First-principles data

Task: estimate the transition-state theory on rev-vdW-DF2//r²SCAN+rVV10 (no better than guessing on published processes) result for the initial uptake of MoO2Cl2 after the inhibitor hexafluoroacetylacetone (enol) (100 Pa; a full layer wherever it stays) on bare Mo(110) versus amorphous Si$_3$N$_4$ with surface densities of 4.3 nm⁻² NH$_2$ and 4.3 nm⁻² NH (at 10 Pa precursor) (remark: this method missed its lab check on sticking probabilities; first steps on ideal surfaces, not a film's selectivity; one patch of a glass that a learned potential made; the slab has a lower form; this approach missed its lab check on selectivity; uptake on Mo(110) is rough; uptake on Si3N4 may be too high).
Answer: log10 of the uptake rate on Mo(110) over that on Si3N4 (250 °C) -2.6, log10 of the uptake rate on Mo(110) over that on Si3N4 (400 °C) -1.9 and log10 of the uptake rate on Mo(110) over that on Si3N4 (550 °C) -1.4